Calculated properties

a (201)-oriented ZrMo₇ surface (space group P4/mmm, no. 123) was studied in DFT-PBEsol, where its work function equals 4.0 eV.
Zr₂AlC MAX phase (space group P6₃/mmc, no. 194) was studied in anisotropic Eliashberg theory in r²SCAN, where its superconducting temperature by anisotropic Eliashberg theory in r2SCAN, with any correction for spin-orbit coupling equals 0.3 K.
Within DFT-r2SCAN, a (111)-oriented Ti₄WIr₃ surface (space group Im3̄m, no. 229) is found to have a surface energy of 2.7 J/m².
Gd3AlO6 (space group Cmc21) was studied in r²SCAN+rVV10 (remark: the magnetic order is undecided), where its largest atomic moment equals 6.85 μB, its magnetisation equals 0.60 T and its lead of parallel spins over the best other order equals -4 meV per magnetic atom.